DFT results

Crystal; Space group; Method; Remark; Excess enthalpy over a mechanical mixture of R3c LuAlO3 and R3c InAlO3 [meV atom⁻¹]
rhombohedral Al2InLuO6; R3; BLYP+D3; doubtful: it includes the strain energy of another functional's geometry; 0.669